Computed values

Compound	Space group	System	Functional	Remark	Result
Ru (ruthenium)	P63/mmc	suspended 0.8 nm diameter [2-1-10]-oriented nanowire, periodic cell containing 10 atoms	PBEsol on rescaled r2SCAN geometries	this method missed its lab check on elements' work functions	work function 4.73 eV
clean Cu(111) surface	-	inhibitor layer of thiophene (bound by thiophene → C4H3S* + ½ H2), lateral cell area 1.48 nm², 0.7 molecules per square nanometre	r2SCAN+rVV10	-	work function 4.43 eV
NH adsorbed on Mo(321)	-	surface cell area 1.11 nm²	rev-vdW-DF2	-	eΦ at an adsorbate coverage of 12.6 per nm² 3.30 eV; mean Bader charge per adsorbate at 12.6 per nm² -0.89 e; eΦ at an adsorbate coverage of 14.4 per nm² 3.25 eV; mean Bader charge per adsorbate at 14.4 per nm² -0.87 e; eΦ at an adsorbate coverage of 16.2 per nm² 3.04 eV; mean Bader charge per adsorbate at 16.2 per nm² -0.85 e
HCOO adsorbed on Ir(211)	-	surface cell area 1.09 nm²	rev-vdW-DF2	-	eΦ at an adsorbate coverage of 4.6 per nm² 4.18 eV; mean Bader charge per adsorbate at 4.6 per nm² -0.51 e; eΦ at an adsorbate coverage of 5.5 per nm² 4.04 eV; mean Bader charge per adsorbate at 5.5 per nm² -0.51 e; eΦ at an adsorbate coverage of 7.3 per nm² 4.29 eV; mean Bader charge per adsorbate at 7.3 per nm² -0.49 e